First-principles data

[DFT-r2SCAN] tetragonal BaIn₃Ga [I4mm]: average net Bader charge per Ba atom = 1.25 e, average net Bader charge per In atom = -0.26 e, average net Bader charge per Ga atom = -0.46 e
[r2SCAN+rVV10] triclinic C₂₀H₁₇N₃O₃ [P1]: average net Bader charge per C atom = 0.09 e, average net Bader charge per H atom = 0.11 e, average net Bader charge per O atom = -0.58 e, average net Bader charge per N atom = -0.60 e
[r2SCAN+U+rVV10] monoclinic CsCdVBr₆ [C2]: average net Bader charge per Cs atom = 0.88 e, average net Bader charge per Cd atom = 1.09 e, average net Bader charge per V atom = 1.66 e, average net Bader charge per Br atom = -0.60 e
[r2SCAN+rVV10] triclinic TlS₃Br [P-1]: average net Bader charge per Tl atom = 0.66 e, average net Bader charge per S atom = -0.01 e, average net Bader charge per Br atom = -0.64 e
[DFT-r2SCAN] orthorhombic La₃AgZn₃ [Imm2]: average net Bader charge per La atom = 1.13 e, average net Bader charge per Ag atom = -0.92 e, average net Bader charge per Zn atom = -0.83 e
[r2SCAN+rVV10] SnTe2 [Ibam]: average net Bader charge per Sn atom = 0.81 e, average net Bader charge per Te atom = -0.41 e
[DFT-r2SCAN] rhombohedral Cs₂CuAl₃F₁₂ [R-3m]: average net Bader charge per Cs atom = 0.94 e, average net Bader charge per Cu atom = 0.84 e, average net Bader charge per Al atom = 2.64 e, average net Bader charge per F atom = -0.89 e
[r2SCAN+U] monoclinic Mn₃O₂F₆ [Pc]: average net Bader charge per Mn atom = 2.05 e, average net Bader charge per O atom = -1.06 e, average net Bader charge per F atom = -0.67 e
[DFT-r2SCAN] orthorhombic V₁₂Al₃Sb [Pmmm]: average net Bader charge per V atom = 0.21 e, average net Bader charge per Al atom = -0.35 e, average net Bader charge per Sb atom = -1.42 e
[DFT-r2SCAN] tetragonal Mg₈Sb [I4/mmm]: average net Bader charge per Mg atom = 0.35 e, average net Bader charge per Sb atom = -2.78 e
[DFT-r2SCAN] cubic Ta₂VMo [Fm-3m]: average net Bader charge per Ta atom = 0.25 e, average net Bader charge per V atom = 0.44 e, average net Bader charge per Mo atom = -0.94 e
[DFT-r2SCAN] monoclinic La(OH)₂F [P2₁/m]: average net Bader charge per La atom = 2.30 e, average net Bader charge per O atom = -1.28 e, average net Bader charge per H atom = 0.55 e, average net Bader charge per F atom = -0.82 e